[DFT-r2SCAN] ruthenium (Ru) [No. 194], pair of substitutional aluminum (replacing ruthenium) and interstitial hydrogen atoms, 96-site supercell, 4.28 Å apart, sharing 1 host neighbour, H beside 6 Ru: minimum H-Ru distance = 1.92 Å